DFT-r2SCAN run on ScRhIrSn (space group I-4m2), 193Ir Mössbauer spectrum finished: δ_IS (Ir, rel. to Ir metal) = -0.30 mm/s
DFT-r2SCAN run on VRuRhIr (space group Pmmm), 193Ir Mössbauer spectrum finished: δ_IS (Ir, rel. to Ir metal) = 1.31 mm/s
DFT-r2SCAN run on IrRu3V4 (space group Pmmm), Mössbauer signal from 193Ir nuclei finished: δ_IS (Ir, rel. to Ir metal) = 1.28 mm/s
DFT-r2SCAN run on Sr2IrIn2 (space group C2/m), 193Ir Mössbauer spectrum finished: δ_IS (Ir, rel. to Ir metal) = 0.58 mm/s
DFT-r2SCAN run on Ca5IrAu2 (space group Pbam), 193Ir Mössbauer spectrum finished: δ_IS (Ir, rel. to Ir metal) = 2.48 mm/s
DFT-r2SCAN run on Au5IrMg6 (space group Cmmm), Mössbauer signal from 193Ir nuclei finished: δ_IS (Ir, rel. to Ir metal) = -0.14 mm/s
DFT-r2SCAN run on Ir2Rh5Co2 (space group C2/m), Mössbauer signal from 193Ir nuclei finished: δ_IS (Ir, rel. to Ir metal) = 0.82 mm/s
DFT-r2SCAN run on Cu2IrMg3 (space group P-3m1), Mössbauer signal from 193Ir nuclei finished: δ_IS (Ir, rel. to Ir metal) = 0.56 mm/s
DFT-r2SCAN run on Ag2IrMg2 (space group I4/mmm), Mössbauer signal from 193Ir nuclei finished: δ_IS (Ir, rel. to Ir metal) = -0.33 mm/s
DFT-r2SCAN run on GaIrSr (space group C2/m), Mössbauer signal from 193Ir nuclei finished: δ_IS (Ir, rel. to Ir metal) = 1.37 mm/s
DFT-r2SCAN run on IrGaB (space group Cmcm), 193Ir Mössbauer spectrum finished: δ_IS (Ir, rel. to Ir metal) = -0.14 mm/s
DFT-r2SCAN run on Ir2Lu3Ge3 (space group Cmcm), Mössbauer signal from 193Ir nuclei finished: δ_IS (Ir, rel. to Ir metal) = 0.53 mm/s
DFT-r2SCAN run on Ni3IrB2 (space group C2/m), 193Ir Mössbauer spectrum finished: δ_IS (Ir, rel. to Ir metal) = -0.02 mm/s
DFT-r2SCAN run on Al3In2IrSc3 (space group P-62m), Mössbauer signal from 193Ir nuclei finished: δ_IS (Ir, rel. to Ir metal) = 1.06 mm/s
DFT-r2SCAN run on Ir3NbCa2 (space group P6_3/mmc), Mössbauer signal from 193Ir nuclei finished: δ_IS (Ir, rel. to Ir metal) = 1.48 mm/s
DFT-r2SCAN run on IrRu2 (space group Cmcm), Mössbauer signal from 193Ir nuclei finished: δ_IS (Ir, rel. to Ir metal) = 0.92 mm/s
DFT-r2SCAN run on Ga2Pd2Ir (space group Cmmm), Mössbauer signal from 193Ir nuclei finished: δ_IS (Ir, rel. to Ir metal) = -1.13 mm/s
DFT-r2SCAN run on IrLaCa2 (space group Pnma), Mössbauer signal from 193Ir nuclei finished: δ_IS (Ir, rel. to Ir metal) = 2.48 mm/s
DFT-r2SCAN run on Ni7IrPt4 (space group P-3m1), 193Ir Mössbauer spectrum finished: δ_IS (Ir, rel. to Ir metal) = 0.70 mm/s
DFT-r2SCAN run on KIrF6 (potassium hexafluoroiridate(V)) (space group R-3), Mössbauer signal from 193Ir nuclei finished: δ_IS (Ir, rel. to Ir metal) = -0.38 mm/s
r2SCAN+rVV10 run on IrPdTe4 (space group P2/m), Mössbauer signal from 193Ir nuclei finished: δ_IS (Ir, rel. to Ir metal) = -0.54 mm/s
DFT-r2SCAN run on Sn2IrRuMg4 (space group P-6m2), Mössbauer signal from 193Ir nuclei finished: δ_IS (Ir, rel. to Ir metal) = 0.10 mm/s
DFT-r2SCAN run on PaIr3 (space group Pm-3m), 193Ir Mössbauer spectrum finished: δ_IS (Ir, rel. to Ir metal) = 0.62 mm/s
DFT-r2SCAN run on Ir2NiSc4 (space group R-3m), Mössbauer signal from 193Ir nuclei finished: δ_IS (Ir, rel. to Ir metal) = 2.61 mm/s
DFT-r2SCAN run on Zn3Ir2Sc3 (space group P-62m), Mössbauer signal from 193Ir nuclei finished: δ_IS (Ir, rel. to Ir metal) = 2.10 mm/s
DFT-r2SCAN run on IrFeMn2P2 (space group Pmc2_1), Mössbauer signal from 193Ir nuclei finished: δ_IS (Ir, rel. to Ir metal) = -0.13 mm/s
DFT-r2SCAN run on IrPtO4 (space group Cmmm), Mössbauer signal from 193Ir nuclei finished: δ_IS (Ir, rel. to Ir metal) = -0.88 mm/s
DFT-r2SCAN run on IrCa3O6 (space group P2_1/c), Mössbauer signal from 193Ir nuclei finished: δ_IS (Ir, rel. to Ir metal) = 0.98 mm/s
DFT-r2SCAN run on IrTi2N (space group R-3m), Mössbauer signal from 193Ir nuclei finished: δ_IS (Ir, rel. to Ir metal) = 0.52 mm/s
DFT-r2SCAN run on IrRh2Co2Ca2B4 (space group Fmmm), Mössbauer signal from 193Ir nuclei finished: δ_IS (Ir, rel. to Ir metal) = 0.91 mm/s
DFT-r2SCAN run on IrEu2CaO6 (space group P2_1/c), Mössbauer signal from 193Ir nuclei finished: δ_IS (Ir, rel. to Ir metal) = -0.35 mm/s
r2SCAN+rVV10 run on Na2IrO6H6 (space group P-1), Mössbauer signal from 193Ir nuclei finished: δ_IS (Ir, rel. to Ir metal) = -1.10 mm/s